Crystal, Space group, System, Functional, Volume per atom [Å³/atom]
In3BAsSb3, R3m, -, DFT-PBEsol, 28.7
ScHf3Ti2, P-62m, -, rev-vdW-DF2, 20.7
CdZn3Te4, R3m, +4.5% uniaxial strain along [11-20], SevenNet-l3i5 (machine-learned potential), 31.7
Mg2Hg2Se3Te, P3m1, +2% equibiaxial strain in (0001), HSEsol, 29.4
BeZnTe2, R3m, -1.2% equibiaxial strain in (0001), MACE-MPA-0 (machine-learned potential), 25.8
ordered W0.5Mo0.5, Cmmm, -, SCAN+rVV10, 15.6
RhPt2Al2, C2/m, -, AM05, 14.9
MgLa2O4, Imma, -, r²SCAN+D3(BJ)-ATM, 15.7
InAl3P3Sb, P3m1, -, hybrid DFT (HSE06), 23.8
B4N2PAs, R3m, uniaxial strain ∥ [0001]: -0.5%, DFT (r2SCAN), 9.2
BaSr5SSe3Te2, Cm, -, SevenNet-0 (machine-learned potential), 33.9
Mg2ScNbO6, Fm-3m, -, DFT (r2SCAN), 12.5